Calculated properties

We ran MS2 on ordered AgGa0.5Al0.5O2 (space group P-3m1) and found that its calculated energy band gap is 0.9 eV. When ordered AlSb0.5As0.5 (space group P-4m2) (superlattice period 2 + 2) is calculated with mBJ, the calculated energy band gap is 1.8 eV. When ZrWSn2Se8 (space group C2/m) is calculated with PBEsol, the calculated energy band gap is 0.0 eV. We ran PBE0@PBE on a 2D form of Ge2Sb2S5 and found that its calculated energy band gap is 1.5 eV.